Calculated properties

| Crystal | Space group | Case | Functional | Remark | Result |
|---|---|---|---|---|---|
| TiNbSi4 | C2/m | (001) surface, 21.5 Å film | r2SCAN | - | density of states within about 0.2 eV of the Fermi level 0.401 states/eV per atom |
| BaScAuSe3 | P2_1/m | neutral gold on the selenium site (next to 3 Au, 2 Ba and 1 Sc), supercell size: 24 atoms | r2SCAN | - | mean outward shift of the defect site's first shell of neighbours -0.043 Å; largest shift of a host atom 0.445 Å |
| ZrSn2S6 | P-31m | nanosheet, 2L | r2SCAN+D3(BJ) | - | hole mass (harmonic mean over directions) 2.133 m_e |
| (0 0 1) K2TlVSe4 surface | I-42m | 19.1 Å thick film | PBEsol | - | ionization energy 5.39 eV |
| (1 0 0) LaCuAuGe2 surface | I-4m2 | 6.4 Å thick film | HSE06 | doubtful: it includes the strain energy of another functional's geometry | surface energy 1.28 J/m2 |
| (0 1 0) Mn2TiS4 surface | C2/m | 4.9 Å thick film | r2SCAN | doubtful | ionization energy 5.57 eV |
| TiPdP | Pnma | (001) surface, 10.9 Å film | r2SCAN | - | density of states within about 0.2 eV of the Fermi level 0.830 states/eV per atom |
| Mg3Pd4Al2 | P-3m1 | nickel at the palladium position (8-fold site), 1 out of 16 | N12 | - | density of states within about 0.4 eV of the Fermi level 0.384 states/eV per atom |
| Cu2SiTe4 | I-42m | - | PET-MAD-S 1.6 (machine-learned potential) | - | bulk modulus 35 GPa |
| TaNi3Al2 | P4/mmm | - | LAK | - | calculated band gap 0.00 eV |
| MnFe2Ni | P3m1 | (11-20) surface, 4.9 Å film | PBEsol | doubtful | work function 4.16 eV |
| SrAg5Al7 | Imm2 | - | PBEsol | - | energy of formation -0.20 eV/atom |
| (1 1 0) MgRh2Al surface | P4/mmm | 8.5 Å thick film | r2SCAN+SOC | - | density of states within about 0.2 eV of the Fermi level 0.496 states/eV per atom |
| Sc4Ga2CN | P-3m1 | neutral vacancy on the nitrogen sublattice, supercell size: 32 atoms | r2SCAN | - | density of states within about 0.4 eV of the Fermi level 0.445 states/eV per atom |
| CaFe3O4 | Pm-3m | - | r2SCAN | - | density 5.273 g/cm³; mean distance to the nearest neighbour 2.203 Å; lattice constant a 4.406 Å; mean distance from Ca to its 6 nearest neighbours 2.203 Å; mean distance from Fe to its 6 nearest neighbours 2.203 Å |
| MnAuO3 | P2_1/m | - | vdW-DF-cx | not the ground state; doubtful: the moment doesn't fit the electron count, so bands are partly filled on this k-mesh | largest spin moment on one atom 3.538 μB |
| MgPd14Sb | P4/mmm | platinum at the palladium position (site 1 of 5), 1 out of 28 | HSE06 | - | density of states within about 0.4 eV of the Fermi level 0.733 states/eV per atom |
| Ni2AgIn | P-6m2 | zinc at the indium position (9-fold site), 1 out of 9 | optB88-vdW | - | density of states within about 0.4 eV of the Fermi level 0.949 states/eV per atom |
| RhPtSi | F-43m | iron at the platinum position, 1 out of 8 | LDA | - | density of states within about 0.4 eV of the Fermi level 0.467 states/eV per atom; spin polarisation near the Fermi level -28.02 %; net spin moment of the cell 1.528 μB; largest spin moment on one atom 1.643 μB |
| Au3Ag2In2 | C2/m | - | PBEsol | - | lattice constant a 13.08 Å; lattice constant b 3.087 Å; lattice constant c 7.160 Å; density 13.17 g/cm³; mean distance to the nearest neighbour 2.805 Å; β of the conventional cell 115.3 ° |
| CaCu12 | C2/m | neutral vacancy on the copper sublattice (site 2 of 3), supercell size: 26 atoms | HSEsol | - | density of states within about 0.4 eV of the Fermi level 0.233 states/eV per atom |
| (0 1 0) BaZnGa surface | Pnma | 9.7 Å thick film | HSE06 | - | density of states within about 0.2 eV of the Fermi level 0.305 states/eV per atom |
| TaNb2As | I-4 | (110) surface, 14.5 Å film | BEEF-vdW | - | work function 4.00 eV |
| ScNbO4 | C2/c | (010) surface, 15.7 Å film | WC | doubtful: the cells may differ in a second way, such as a distortion that only some of them made, so their differences needn't come from the stated change | electron affinity 3.23 eV |